compound; space group; system; theory; Bader charge of Zn (mean over 2 atoms 3.6 Å from the defect's centre) [e]; Bader charge of O (one atom 4.0 Å from the defect's centre) [e]; Bader charge of O (mean over 2 atoms 4.1 Å from the defect's centre) [e]; Bader charge of Zn (mean over 2 atoms 4.1 Å from the defect's centre) [e]
wurtzite ZnO; P63mc; Na on Zn's site next to S on O's site, charge +3; r2SCAN; 1.27; -1.27; -1.28; 1.20